{"formula": "baddeleyite (ZrO₂)", "case": "substitutional Cl impurity at the O site next to an O interstitial, charge -2, spin 1/2, on the O site with 3 Zr at a mean 2.09 Å, about C1 symmetry, nucleus: Zr with 7 O at 2.05 to 2.28 Å, 5.63 Å from the atom with the most spin", "xc": "DD-PBE0 on HSE06 geometries", "remark": "hardly checked against measurements for such a metal; much of the isotropic part may be the PAW potential's error; the isotropic part is numerically unsure by about 3 MHz; the orbital term is left out, and may be large; the isotropic part lacks core polarization", "isotropic hyperfine parameter a for zirconium-91 [MHz]": -5.11}